DFT results

Calculations on Sr3Pa2PuP6 in C2/m with r2SCAN+rVV10 yield a net magnetic moment of 0.47 μB per atom.
With r²SCAN, we obtain for the zirconium indium antimonide Zr₁₂In₃Sb in Pmmm a net magnetic moment of 0.16 μB per atom.
Calculations on the strontium iron arsenide SrFe₄As₁₂ in Im3̄ with r²SCAN yield a net magnetic moment of 0.00 μB per atom.
With r²SCAN, we obtain for the Y-Co-Au compound Y₅Co₂Au in I4/mcm a net magnetic moment of 0.00 μB per atom.
With r²SCAN, we obtain for the yttrium cobalt boride Y₂Co₅B₂ in Cmcm a net magnetic moment of 0.20 μB per atom.
With r2SCAN+rVV10, we obtain for Fe₄Te₃Se in P1 a net magnetic moment of 0.00 μB per atom.
With r2SCAN+U+rVV10, we obtain for the cesium yttrium manganese chloride Cs₂YMn₃Cl₁₂ in R3̄m a net magnetic moment of 0.78 μB per atom.
Calculations on YSc2Hf in R3m with r²SCAN yield a net magnetic moment of 0.00 μB per atom.
Calculations on Ca3Mn4Si4 in I-43m with r²SCAN yield a net magnetic moment of 0.00 μB per atom.
With r²SCAN, we obtain for Ca3ZnPu2N6 in C2/m a net magnetic moment of 0.00 μB per atom.
Calculations on V₄Cr₂Ge₃C₃ in C2/c with r²SCAN yield a net magnetic moment of 0.00 μB per atom.
With r²SCAN, we obtain for the tantalum chromium iron carbide Ta₆Cr₃Fe₃C₂ in Imm2 a net magnetic moment of 0.43 μB per atom.